DFT results

- Ir(cyclo[C(CH2CH2)CHCHCHCH])(cod) adsorbed on Ir(100), cod: 1,5-cyclooctadiene: rev-vdW-DF2 (remark: an adsorbate's ring lies on the surface, and has nearly left its metal) shortest bond from adsorbate Ir to surface Ir 2.70 Å, shortest bond from adsorbate C to surface Ir 2.14 Å, longest Ir-C bond length within the adsorbate 2.27 Å, longest C-C bond length within the adsorbate 1.54 Å